Computed values

When Cu2LiGe (Fm-3m) is calculated with RPBE (remark: not checked against measurements), the product ρλ of resistivity and mean free path (constant mean free path) is 9.86 ×10⁻¹⁶ Ω m².

When rocksalt LaS (relaxed using the r2SCAN functional) is calculated with r²SCAN (remark: without dispersion, so weakly bound layers or chains may lie too far apart), the product ρλ of resistivity and mean free path (constant mean free path) is 11.4 ×10⁻¹⁶ Ω m².